Computed values

Formula & Space group & Method & Bulk modulus [GPa] & observed \\
\hline
cubic diamond (carbon) & - & r²SCAN & 451 & bulk modulus = 442 GPa (cubic, 298 K) \\
PbHf2O6 & Pbcn & r²SCAN & 171 & - \\
HfOS & P213 & r2SCAN+rVV10 & 156 & - \\
V5CuB6 & Amm2 & r²SCAN & 267 & - \\
Al2Si8C9O & P3m1 & r2SCAN+rVV10 & 210 & - \\
NiZnAl2 & Pnma & r²SCAN & 118 & - \\
Ti3P & Pnma & GGA-PBEsol & 151 & - \\
ordered Hf0.5Ti0.5FeSb & P-4m2 & r²SCAN & 113 & - \\
η-carbide-type Hf4Ni2O & - & r²SCAN & 166 & - \\
Ta3CN2 & P-62m & r²SCAN & 339 & - \\
Sc5W2AlB8C2 & P-6m2 & r2SCAN+rVV10 & 206 & - \\
Ga2Ti2O7 & C2/m & r²SCAN & 155 & - \\
TeO3 & P-31c & r2SCAN+rVV10 & 148 & - \\
Hf3Nb2AlSn3 & P6_3/mcm & r²SCAN & 137 & - \\
B1 hafnium monocarbide & - & r2SCAN+rVV10 & 250 & bulk modulus = 241 GPa (298 K) \\
Hf5ZnB8 & R-3m & r²SCAN & 203 & - \\